Simulation summary

Task: estimate the r2SCAN result for Cu5Pt7 (C2, no. 5).
Answer: D(E) averaged from about 0.4 eV below to about 0.4 eV above E_F 0.855 states/eV per atom